DFT results

[r2SCAN meta-GGA] Ti4NbN4 in I4/m, No. 87, (001) surface (remark: on (001), next to Nb and Ti): EFS(H2 dissociation, adjacent fragments, r²SCAN) = -0.47 eV
[r2SCAN meta-GGA] CuGeAsSe in Pmn21, No. 31, (010) surface (remark: on (010), next to Se): EFS(H2 dissociation, adjacent fragments, r²SCAN) = 1.00 eV
[r2SCAN meta-GGA] Fe3GaN in R-3m, No. 166, (10-11) surface (remark: on the FeGa side of (10−11), next to Fe and Ga): EFS(H2 dissociation, adjacent fragments, r²SCAN) = -0.06 eV
[r2SCAN meta-GGA] HfMoNi6 in P-6m2, No. 187, (0001) surface (remark: on the MoNi3 side of (0001), next to Mo and Ni): EFS(H2 dissociation, adjacent fragments, r²SCAN) = -1.22 eV
[r2SCAN meta-GGA] TiNb2C2 in C2/c, No. 15, (10-1) surface (remark: on (10−1), next to Nb and Ti): EFS(H2 dissociation, adjacent fragments, r²SCAN) = -1.72 eV
[r2SCAN meta-GGA] Ag2ZnSiTe4 in I-42m, No. 121, (110) surface (remark: on (110), next to Ag, Te and Zn): EFS(H2 dissociation, adjacent fragments, r²SCAN) = 0.13 eV
[r2SCAN meta-GGA] Fe3Co4 in I4/mmm, No. 139, (110) surface (remark: on (110), next to Co and Fe): EFS(H2 dissociation, adjacent fragments, r²SCAN) = -1.18 eV
[r2SCAN meta-GGA] SrAg8In4 in I4/mmm, No. 139, (101) surface (remark: on the first side of (101), next to Ag, In and Sr): EFS(H2 dissociation, adjacent fragments, r²SCAN) = 0.04 eV
[r2SCAN meta-GGA] Sc4As3Se in Cmmm, No. 65, (010) surface (remark: on the Sc2AsSe side of (010), next to As and Sc): EFS(H2 dissociation, adjacent fragments, r²SCAN) = 1.46 eV
[r2SCAN meta-GGA] Fe5GeB2 in I4/mcm, No. 140, (001) surface (remark: on (001), next to Fe): EFS(H2 dissociation, adjacent fragments, r²SCAN) = -0.19 eV
[r2SCAN meta-GGA] Li7Mg6 in R-3m, No. 166, (11-20) surface (remark: on (11−20), next to Li and Mg): EFS(H2 dissociation, adjacent fragments, r²SCAN) = -1.15 eV
[r2SCAN meta-GGA] Y2CuS in Cmcm, (010) surface (remark: on the Y side of (010), next to Cu and Y): EFS(H2 dissociation, adjacent fragments, r²SCAN) = -1.31 eV